DFT (r2SCAN) gives the coincidence interface of Rh(111) with β-Si3N4(0001) (25:3 supercell match, relative rotation 30°, with the strain (2% and 2%) applied to Si3N4) (remark: an idealized interface) a shortest Rh–N interatomic distance across the interface of 2.08 Å and a shortest Rh–Si interatomic distance across the interface of 2.26 Å.